bare monoclinic HfO2(001), surface O atom (bonded to 2 Hf, and to B of the adsorbate; 0.1 Å above the adsorbate-free surface's top heavy atom; one of 2 alike) beside reacted BF3 (split into BF2 (on Hf and O) and F (on Hf)), coverage 0.95 per nm² / r²SCAN ΔSCF on r²SCAN+rVV10 geometries (remark: its lab check passed, but had no case like this; the surface is metastable, as it has a lower form; other products may be lower) / EB(O 1s) (adsorbate-free surface E_vac = 0, calibrated to one experimental line): 536.73 eV / XPS chemical shift of O 1s from the substrate component: 0.68 eV / initial-state contribution to the substrate-referenced oxygen 1s binding-energy shift: -0.05 eV / ΔBE_final(O 1s) vs. substrate peak: 0.73 eV
α-cristobalite SiO2(101) with 4.9 single silanols per nm², surface O atom (bonded to Si, and to Sc of the adsorbate; 0.4 Å below the adsorbate-free surface's top heavy atom) beside the adsorbed product of the step O-Sc(C5H5)2* + O3 → O-Sc(C5H5)(C5H5O3)* (earlier: ScCp3 binds at O-H and loses Cp as CpH), coverage 0.61 per nm² / r²SCAN ΔSCF on r²SCAN+rVV10 geometries (remark: its lab check passed, but had no case like this; the product may have lower forms) / EB(O 1s) (adsorbate-free surface E_vac = 0, calibrated to one experimental line): 536.01 eV / XPS chemical shift of O 1s from the substrate component: -1.96 eV / initial-state contribution to the substrate-referenced oxygen 1s binding-energy shift: -1.23 eV / ΔBE_final(O 1s) vs. substrate peak: -0.73 eV